[r2SCAN] CuCo3Ti4 [Pmmm, orthorhombic], sheared by +1.5% between the [100] and [010] axes (remark: doubtful): magnetic moment = 0.22 Bohr magnetons per atom
[HSE06] MgNi2Ga [P4/mmm], on the lattice of MgPt2Ga: magnetic moment = 0.14 Bohr magnetons per atom
[HSE06] VWSe2Te2 [P3m1, trigonal]: magnetic moment = 0.17 Bohr magnetons per atom
[LDA] paramontroseite VO2: magnetic moment = 0.33 Bohr magnetons per atom
[HSE06] RuIr [Pm-3m, cubic]: magnetic moment = 1.57 Bohr magnetons per atom
[HSE06] CoNiIr4 [P4/mmm]: magnetic moment = 0.44 Bohr magnetons per atom
[LAK] GaNi2Co [P4/mmm, tetragonal]: magnetic moment = 0.60 Bohr magnetons per atom
[LDA (VWN)] FePtRhGe [F-43m]: magnetic moment = 0.78 Bohr magnetons per atom
[r2SCAN] GaCo2Fe [Fm-3m, cubic], biaxial ε∥ = +0.8%, (001) plane: magnetic moment = 1.30 Bohr magnetons per atom; vs experiment: unstrained GaCo2Fe (Fm-3m): saturation moment per atom 1.29 μB
[PBEsol] ScSbNi2O6 [R3], -1.5% biaxial strain in the (11-20) plane, other dimensions held (remark: not the ground state): magnetic moment = 0.40 Bohr magnetons per atom
[PBEsol+SOC] RuOsCaO6 [P312, trigonal], same cell size and shape as SrOsRuO6: magnetic moment = 0.00 Bohr magnetons per atom
[N12-SX] TaRuO4 [I41md, tetragonal]: magnetic moment = 0.17 Bohr magnetons per atom